r2SCAN+rVV10 predicts that C3H9Cl2N5 (P-1) has an E$_{form}$ of -0.3 eV atom⁻¹.